Computed values

Formula & System & Functional & Remark & net GPC (Ru, 100 °C) [atoms/nm²] \\
\hline
Ru growth on Ru(0001) by thermal ALD, half-cycle A: Ru₃(CO)₁₂, half-cycle B: H₂O & doses: 10 Pa for 2 s then 100 Pa for 10 s, with 5 s purges & a mean-field microkinetic model on r2SCAN+rVV10//rev-vdW-DF2 (worse than guessing on published processes) & this model missed its lab check; the model has no sink for the precursor's carbon, so any that stays limits growth; no growth of Ru; that may be false, as this functional puts deposition too far uphill; not yet steady & 0.15 \\